Simulation summary

KRbCs4Sb2 [P-6m2], neutral missing Sb atom (v_Sb) (next to 8 Cs and 3 K), 32-atom host supercell, chemical potentials taken from the elemental phases; r2SCAN; E_form 3.05 eV
ordered Pt3Ge1.5Si0.5 [C2/m], neutral antisite Ge on the Pt sublattice (Ge_Pt) (next to 3 Ge, 5 Pt and 2 Si), 30-atom host supercell, chemical potentials taken from the elemental phases; r²SCAN+SOC (remark: doubtful: it includes the strain energy of another functional's geometry); E_form 1.87 eV
WSc [P4/nmm], (100) slab, 11.2 Å thick film; HISS (remark: doubtful: it includes the strain energy of another functional's geometry); surface energy per unit area 2.42 J/m²
TiMoTe4 [P-6m2], neutral missing Mo atom (v_Mo), 24-atom host supercell, chemical potentials taken from the elemental phases; MACE-MPA-0 (machine-learned potential) (remark: doubtful: it includes the strain energy of another functional's geometry); E_form 2.02 eV